compound & symmetry & system & method & remark & surface energy γ [J/m²] \\
\hline
SnAu & Pm-3m & (110) surface, 12.3 Å film & MS0 & doubtful: it includes the strain energy of another functional's geometry & 0.41 \\
BiZnSrH & P3m1 & (11-20) face, 13.5 Å film & PET-OMat-S (machine-learned potential) & - & 0.44 \\
V2MnPd6 & C2/m & (100) surface, 8.1 Å film & TM & doubtful: it includes the strain energy of another functional's geometry & 2.55 \\
PdNi3GeSi & P3m1 & (11-20) surface, 7.9 Å film & HSE06 hybrid DFT & doubtful: it includes the strain energy of another functional's geometry & 1.57 \\